First-principles data

| crystal | case | theory | remark | EA_v [eV] | VDE of the anion [eV] |
|---|---|---|---|---|---|
| gaseous CoF(iPr-amd) | name: (N,N'-diisopropylacetamidinato)fluorocobalt | B2GP-PLYP-D3(BJ)//ωB97X-D3(BJ) | not checked against measurements; spin-contaminated; an electronic state is unsure | -0.27 | 1.15 |
| gaseous MoF5(SH) | name: pentafluoro(sulfanyl)molybdenum | CCSD(T)//ωB97X-D3(BJ) | not checked against measurements; a large triples correction | 3.33 | 4.45 |